DFT results

According to DFT (r2SCAN), an O atom (bonded to 3 In and 1 Zn; 2.59 Å from the defect) at interstitial H (charge -1; as H on metal; nearest metals In at 1.8 Å, Ga at 2.8 Å, In at 3.1 Å, In at 3.1 Å and Zn at 3.2 Å) in a-InGaZnO4 (low density, 4.75 g/cc) (remark: not checked against measurements; a learned potential made the glass; usually not the lowest form at this charge; without the cell's charged background, about 0.2 eV higher per unit of positive charge; with the core hole its sign may differ) has an O 1s binding energy shift in the initial-state approximation, relative to the O mean in the pristine film of 0.08 eV and an initial-state O 1s core-level binding energy shift relative to the same atom in the defect-free structure of -0.79 eV.